DFT results

At the r2SCAN+rVV10 level, the band of the umbrella of CH3 bonded to Si (3 modes per cell) at the reacting site after the step O-H* + SiMe3(NMe2) → O-SiMe3* + HNMe2 on dehydrated surface of amorphous SiO$_{2}$ with strained, exposed silicon sites and free OH groups at 1.4 nm⁻² (lateral cell size 1.5 nm²) (remark: not checked against measurements; one small patch, and a learned potential made the glass; the product may have lower forms) shows a surface-normal component of the infrared intensity per cell of 33 km/mol.
At the r2SCAN+rVV10 level, the band of the Ge-Si stretch of Si bonded to three Cl and Ge (mixed with the skeletal bend at Si bonded to three Cl and Ge; symmetric Si-Cl stretch of Cl bonded to Si; one mode per cell) at the reacting site after the step SiCl2(g) + Cl* → SiCl3* (at a surface Ge atom next to Ge) on Cl-covered Si(001)-2×1 (2.4 nm² cell) (remark: not checked against measurements; this method's intensities are noisy on Si and Ge, and weak ones by twofold or more; the product may have lower forms) shows a surface-normal component of the infrared intensity per cell of 0.6 km/mol.